First-principles data

We ran ωB97X-D3(BJ) on the product complex of the gas-phase protolysis Mo(CH2CHCH2)Cp(CO)2 + HCOOH → Mo(CH2CHCH2)(HCOO)(CO)2 + CpH (spin-zero state) and found that its entropy at 298 K and 1 bar relative to the separated reactants is -179.3 J/(mol K) and its total Hirshfeld charge on the first reactant's atoms is 0.35 e.

We ran ωB97X-D3(BJ) on the reactant complex of the gas-phase ligand exchange Al(CH3CH(CH3)O)(CH3)2 + Zn(C2H5)2 → Al(CH3CH(CH3)O)(C2H5)(CH3) + Zn(C2H5)(CH3) (spin-zero state) and found that its entropy at 298 K and 1 bar relative to the separated reactants is -209.2 J/(mol K), its O-Zn distance (additional bond between the two reactants) is 1.95 Å, its O-Zn Mayer bond order (additional bond between the two reactants) is 0.44 and its total Hirshfeld charge on the first reactant's atoms is -0.16 e.

When the product complex of the gas-phase silylation Ni(acac)2 + SiH4 → Ni(SiH3)(acac) + Hacac (triplet; Hacac: acetylacetone (enol), acac: acetylacetonate) is calculated with ωB97X-D3(BJ) (remark: a ground state's spin is unsure), the entropy at 298 K and 1 bar relative to the separated reactants is -120.7 J/(mol K).

When the reactant complex (RC) for the ligand-exchange reaction PtF6 + BH3 → PtHF5 + BH2F in the gas phase (triplet state) is calculated with ωB97X-D3(BJ), the entropy at 298 K and 1 bar relative to the separated reactants is -107.5 J/(mol K), the total Hirshfeld charge on the first reactant's atoms is -0.26 e and the net spin population on the first reactant's atoms is 1.09.

When an intermediate local minimum on the potential energy surface of the gas-phase protolysis TiI4 + N2H4 → Ti(NH2NH)I3 + HI (singlet PES, new Ti–N bond alongside the initial H–N bond, without any other reacting bonds) is calculated with ωB97X-D3(BJ), the entropy at 298 K and 1 bar relative to the separated reactants is -156.6 J/(mol K), the I-H distance (additional bond between the two reactants) is 2.33 Å, the I-H Mayer bond order (additional bond between the two reactants) is 0.28 and the total Hirshfeld charge on the first reactant's atoms is -0.39 e.

We ran ωB97X-D3(BJ) on the pre-reaction complex for the gas-phase abstraction reaction TiI4 + SiCl3 → TiI3 + SiCl3I (spin multiplicity 2) and found that its entropy at 298 K and 1 bar relative to the separated reactants is -175.3 J/(mol K), its Ti-Si distance (additional bond between the two reactants) is 2.78 Å, its Ti-Si Mayer bond order (additional bond between the two reactants) is 0.41, its I-Si distance (additional bond between the two reactants) is 3.22 Å, its I-Si Mayer bond order (additional bond between the two reactants) is 0.14 and its total Hirshfeld charge on the first reactant's atoms is 0.09 e.

When the reactant complex of the gas-phase reaction Ru(dmbd)(CO)2 + Si(NH2)4 → RuH(NHSi(NH2)3)(dmbd)(CO)2 (singlet; second reactant: a molecular model of an amino group; surface modeled: silicon nitride; dmbd: 2,3-dimethylbutadiene) is calculated with ωB97X-D3(BJ), the entropy at 298 K and 1 bar relative to the separated reactants is -188.8 J/(mol K) and the total Hirshfeld charge on the first reactant's atoms is -0.15 e.

We ran ωB97X-D3(BJ) on the precursor complex for the gas-phase NbF5 + SiF2 → Nb(SiF3)F4 insertion (spin-zero state) and found that its entropy at 298 K and 1 bar relative to the separated reactants is -159.0 J/(mol K), its Nb-F distance (additional bond between the two reactants) is 2.09 Å, its Nb-F Mayer bond order (additional bond between the two reactants) is 0.38 and its total Hirshfeld charge on the first reactant's atoms is 0.05 e.

When the reactant complex of the gas-phase reaction Ru(chd)(CO)2 + SiH(OSiH3)3 → RuH(Si(OSiH3)3)(chd)(CO)2 (singlet; second reactant: a molecular model of a hydride; surface modeled: silica; chd: 1,3-cyclohexadiene) is calculated with ωB97X-D3(BJ), the entropy at 298 K and 1 bar relative to the separated reactants is -207.4 J/(mol K), the Ru-O distance (additional bond between the two reactants) is 2.31 Å, the Ru-O Mayer bond order (additional bond between the two reactants) is 0.14 and the total Hirshfeld charge on the first reactant's atoms is -0.02 e.

When the reactant complex of the gas-phase oxidative addition Rh(acac) + HI → RhH(acac)I (triplet; acac: acetylacetonate) is calculated with ωB97X-D3(BJ) (remark: a ground state's spin is unsure), the entropy at 298 K and 1 bar relative to the separated reactants is -131.0 J/(mol K).

When the product complex of the gas-phase ligand exchange Ir(acac)(CO)2 + SiH3N(CH3)2 → Ir(N(CH3)2)(CO)2 + SiH3OC(CH3)(CHC(CH3)(O)) (singlet; acac: acetylacetonate) is calculated with ωB97X-D3(BJ), the entropy at 298 K and 1 bar relative to the separated reactants is -173.4 J/(mol K) and the total Hirshfeld charge on the first reactant's atoms is 0.11 e.

When the reactant complex of the gas-phase oxidative addition Ru(CH2CHCHCH2)(CO)2 + HI → RuH(CH2CHCHCH2)I(CO)2 (singlet) is calculated with ωB97X-D3(BJ), the entropy at 298 K and 1 bar relative to the separated reactants is -141.3 J/(mol K) and the total Hirshfeld charge on the first reactant's atoms is -0.18 e.

We ran ωB97X-D3(BJ) on the product complex for the gas-phase ligand-exchange reaction Rh(CH2CHCH2)3 + Si2H6 → RhH(CH2CHCH2)2 + CH2CHCH2SiH2SiH3 (spin-zero state) and found that its entropy at 298 K and 1 bar relative to the separated reactants is -172.3 J/(mol K) and its total Hirshfeld charge on the first reactant's atoms is 0.06 e.

When an intermediate of the gas-phase oxidative addition Co(CH2CHCH2)(CO)2 + H2 → CoH2(CH2CHCH2)(CO)2 (singlet, with both the old and the new bonds) is calculated with ωB97X-D3(BJ), the entropy at 298 K and 1 bar relative to the separated reactants is -117.4 J/(mol K) and the total Hirshfeld charge on the first reactant's atoms is -0.05 e.

When the product complex of the gas-phase silylation Ir(Me-amd)(CO)2 + SiH4 → Ir(SiH3)(CO)2 + HMe-amd (singlet; HMe-amd: N,N'-dimethylacetamidine, Me-amd: N,N'-dimethylacetamidinate) is calculated with ωB97X-D3(BJ), the entropy at 298 K and 1 bar relative to the separated reactants is -143.1 J/(mol K), the C-Si distance (additional bond between the two reactants) is 2.98 Å, the C-Si Mayer bond order (additional bond between the two reactants) is 0.13 and the total Hirshfeld charge on the first reactant's atoms is 0.08 e.

When the product complex for the gas-phase ligand-exchange reaction MoF5 + Zn(C2H5)2 → Mo(C2H5)F4 + Zn(C2H5)F (spin multiplicity 2) is calculated with ωB97X-D3(BJ), the entropy at 298 K and 1 bar relative to the separated reactants is -186.3 J/(mol K), the Mo-H distance (additional bond between the two reactants) is 2.34 Å, the Mo-H Mayer bond order (additional bond between the two reactants) is 0.13, the F-Zn distance (shorter additional bond between the two reactants) is 2.08 Å, the F-Zn Mayer bond order (shorter additional bond between the two reactants) is 0.24 and the F-Zn distance (longer additional bond between the two reactants) is 2.19 Å.

We ran ωB97X-D3(BJ) on an intermediate of the gas-phase insertion MoOCl3 + SiH2 → MoO(SiH2Cl)Cl2 (doublet, with both the old and the new bonds) and found that its entropy at 298 K and 1 bar relative to the separated reactants is -164.0 J/(mol K), its total Hirshfeld charge on the first reactant's atoms is -0.16 e and its net spin population on the first reactant's atoms is 0.98.

We ran ωB97X-D3(BJ) on the encounter complex in the gas-phase silyl-transfer reaction between Ni(CH2CHCH2)2 and Si2H6 yielding Ni(CH2CHCH2)(SiH3) and SiH3CH2CHCH2 (spin-zero state) and found that its entropy at 298 K and 1 bar relative to the separated reactants is -175.1 J/(mol K), its Ni-Si distance (additional bond between the two reactants) is 2.23 Å, its Ni-Si Mayer bond order (additional bond between the two reactants) is 0.68, its C-Si distance (additional bond between the two reactants) is 2.66 Å, its C-Si Mayer bond order (additional bond between the two reactants) is 0.24 and its total Hirshfeld charge on the first reactant's atoms is 0.16 e.

When the reactant complex of the gas-phase ligand exchange Ni(acac)2 + AlCl3 → Ni(acac)Cl + Al(acac)Cl2 (triplet; acac: acetylacetonate) is calculated with ωB97X-D3(BJ) (remark: a ground state's spin is unsure), the entropy at 298 K and 1 bar relative to the separated reactants is -183.3 J/(mol K).

We ran ωB97X-D3(BJ) on the product complex of the gas-phase abstraction MoF6 + H → MoF5 + HF (doublet) and found that its entropy at 298 K and 1 bar relative to the separated reactants is -53.9 J/(mol K), its total Hirshfeld charge on the first reactant's atoms is -0.26 e and its net spin population on the first reactant's atoms is 1.00.

We ran ωB97X-D3(BJ) on the reactant complex of the gas-phase reaction Al(CH3CH(CH3)O)(CH3)2 + Si(NH2)(OSiH3)3 → Al(NHSi(OSiH3)3)(CH3CH(CH3)O)(CH3) + CH4 (singlet; second reactant: a molecular model of an amino group on oxide; surface modeled: silicon oxynitride) and found that its entropy at 298 K and 1 bar relative to the separated reactants is -260.0 J/(mol K) and its total Hirshfeld charge on the first reactant's atoms is -0.20 e.

We ran ωB97X-D3(BJ) on the product complex for the gas-phase ligand-exchange reaction WF6 + AlCl3 → WClF5 + AlCl2F (spin-zero state) and found that its entropy at 298 K and 1 bar relative to the separated reactants is -164.2 J/(mol K), its F-Al distance (additional bond between the two reactants) is 1.77 Å, its F-Al Mayer bond order (additional bond between the two reactants) is 0.68 and its total Hirshfeld charge on the first reactant's atoms is -0.05 e.

We ran ωB97X-D3(BJ) on the reactant complex of the gas-phase reaction Al(CH3CH(CH3)O)(CH3)2 + SiF(OH)(OSiH3)2 → Al(OSiF(OSiH3)2)(CH3CH(CH3)O)(CH3) + CH4 (singlet; second reactant: a molecular model of a silanol beside a fluoride; surface modeled: silica) and found that its entropy at 298 K and 1 bar relative to the separated reactants is -252.2 J/(mol K) and its total Hirshfeld charge on the first reactant's atoms is -0.16 e.

We ran ωB97X-D3(BJ) on the NbBr4···SiBrCl3 product complex formed by gas-phase abstraction from NbBr5 by SiCl3 (spin multiplicity 2) and found that its entropy at 298 K and 1 bar relative to the separated reactants is -159.4 J/(mol K), its Nb-Cl distance (additional bond between the two reactants) is 3.00 Å, its Nb-Cl Mayer bond order (additional bond between the two reactants) is 0.22, its total Hirshfeld charge on the first reactant's atoms is -0.21 e and its net spin population on the first reactant's atoms is 0.98.